Ga3Al5N7As [Cm], neutral Ga vacancy (site 1 of 3), 32-atom cell
functional: HISS
DOS within ~0.4 eV of E_F: 0.044 states/eV per atom

Cu4Pd [P42/m], Li incorporated on the Cu sublattice (LiCu) (site 2 of 4), 1 out of 32
functional: MS1
DOS within ~0.4 eV of E_F: 0.321 states/eV per atom

Al2NiSr [R3m], Ag incorporated on the Ni sublattice (AgNi), dopant: Ag, 25%
functional: DFT-LDA
DOS within ~0.4 eV of E_F: 0.566 states/eV per atom

Cu4HfZn [F-43m], Ti incorporated on the Hf sublattice (TiHf), 1 out of 4
functional: r2SCAN meta-GGA
DOS within ~0.4 eV of E_F: 0.328 states/eV per atom

Au2BaCa2 [I4/mmm]
functional: r²SCAN+SOC
DOS within ~0.4 eV of E_F: 0.665 states/eV per atom

Pt2Pd9Cu [P4/mmm], Cd substituting for Pd (site 4 of 4), 5.56% Cd
functional: r²SCAN+D3(BJ)-ATM+SOC
DOS within ~0.4 eV of E_F: 1.232 states/eV per atom

Bi2RuZr6 [P31m], Hf incorporated on the Zr sublattice (HfZr) (14-fold site), 1 out of 18
functional: DFT (PBEsol)
DOS within ~0.4 eV of E_F: 0.909 states/eV per atom

MgRhY2 [P4/mmm], neutral vacant Rh site (VRh), 32-atom simulation cell
functional: DFT (PBEsol)
DOS within ~0.4 eV of E_F: 0.799 states/eV per atom

CuInSn [F-43m], Ga incorporated on the In sublattice (GaIn), dopant: Ga, 25%
functional: HSE06 hybrid DFT
remark: doubtful
DOS within ~0.4 eV of E_F: 0.286 states/eV per atom

rutile iridium oxide, Ga incorporated on the Ir sublattice (GaIr), 1 out of 8
functional: r2SCAN meta-GGA
DOS within ~0.4 eV of E_F: 0.452 states/eV per atom

Se4SnV [P-1]
functional: r2SCAN meta-GGA
DOS within ~0.4 eV of E_F: 0.542 states/eV per atom
DOS spin polarization near E_F: 55.28 %
largest local magnetic moment (spin contribution): 1.507 μB

FeHfP [Pnma], As incorporated on the P sublattice (AsP), 1 out of 8
functional: HSE06 hybrid DFT
DOS within ~0.4 eV of E_F: 0.316 states/eV per atom